Simulation summary

Q: What does RPBE//rev-vdW-DF2 give for TaI5* → TaI4* + I* on Cl-precovered, Si-terminated TaSi2(10-12) (7.9 Cl/nm²) (1.53 nm² cell) (remark: the surface itself rearranges; counts from the reactant's rearranged layer; the top may be too high, as its layer is in a higher form than the reactant's; may include a further rebuilding of the surface; any barrier to entering the layer is left out; only an estimate, as no saddle converged)?
A: The transition-state energy relative to the gas-phase reactant is 1.40 eV.

Task: estimate the optB88-vdW//rev-vdW-DF2 result for the reaction Mo((CH3)3CN)2(N(CH3)2)2* → Mo((CH3)3CN)(N(CH3)2)2* + (CH3)3CN* on Mo(321) precovered with 1.8 (CH3)3CN per nm² (1.67 nm² cell) (remark: the same calculation in rev-vdW-DF2 missed its lab check on clean surfaces' barriers).
Answer: transition-state energy relative to the gas-phase reactant -3.32 eV

Q: What does rev-vdW-DF2 give for the reaction Ru(cymene)(tmm)* → Ru(CH2C(CH)CH2)(cymene)* + H* on Ru(0001) precovered with 1.9 tmm per nm² (1.59 nm² cell, cymene: p-cymene, tmm: trimethylenemethane) (remark: this method missed its lab check on clean surfaces' barriers; the barrier may be too low, as DFT didn't follow the whole path; any barrier to entering the layer is left out)?
A: The transition-state energy relative to the gas-phase reactant is -0.61 eV.

Task: estimate the RPBE//rev-vdW-DF2 result for the reaction Hf(CH3)2Cp2* → Hf(CH2)(CH3)Cp2* + H* on Hf/N-terminated HfN(100) (remark: the barrier may be too low, as DFT didn't follow the whole path).
Answer: transition-state energy relative to the gas-phase reactant 1.56 eV